Calculated properties

Q: What does LDA give for Ga5AlP5As (space group Cm, no. 8) (under 1.5 GPa) (remark: doubtful)?
A: The mean electron effective mass is 0.24 m_e.